Calculated properties

We ran RPBE on r2SCAN+rVV10 geometries on single iron adatom on suspended monolayer PtSe₂ (1T polytype) without defects (remark: not checked against measurements; may not be converged) and found that its barrier to pass through the sheet from its deepest site is 0.91 eV. When one Hf atom on free-standing monolayer 1H-TaS2 with one Ta vacancy is calculated with rev-vdW-DF2 (remark: not checked against measurements; leaving the opening costs more), the barrier to pass through the sheet from its deepest site is 3.87 eV. We ran HSE06+rVV10 on r2SCAN+rVV10 geometries on a single Ti adatom on free-standing pristine monolayer 1H-MoS₂ under 6% biaxial tensile strain (remark: not checked against measurements; may not be converged; the highest hop lies on one face, not in the crossing) and found that its barrier to pass through the sheet from its deepest site is 1.92 eV. We ran RPBE on r2SCAN+rVV10 geometries on single Bi atom on free-standing monolayer 1H-MoS₂ with a single Mo vacancy (remark: not checked against measurements; assumes that the spin changes freely; leaving the opening costs more) and found that its barrier to pass through the sheet from its deepest site is 1.63 eV. We ran r2SCAN+rVV10 on single W atom on freestanding 1H-phase MoSe₂ monolayer with both Se atoms removed from each of two neighbouring columns (remark: not checked against measurements; leaving the opening costs more; a lower state that displaces an atom of the sheet isn't counted) and found that its barrier to pass through the sheet from its deepest site is 0.97 eV. When single Ta atom on freestanding pristine monolayer GaS is calculated with RPBE on r2SCAN+rVV10 geometries (remark: not checked against measurements; a lower state that displaces an atom of the sheet isn't counted), the barrier to pass through the sheet from its deepest site is 1.56 eV. When single Mo atom on freestanding pristine monolayer MoS₂ in the 1H phase is calculated with RPBE on r2SCAN+rVV10 geometries (remark: not checked against measurements; the saddle is unconfirmed; assumes that the spin changes freely; a lower state that displaces an atom of the sheet isn't counted), the barrier to pass through the sheet from its deepest site is 2.82 eV. When single Sn atom on free-standing monolayer 1H-MoSe₂ with a single Mo vacancy is calculated with r2SCAN+rVV10 (remark: not checked against measurements; leaving the opening costs more), the barrier to pass through the sheet from its deepest site is 2.05 eV.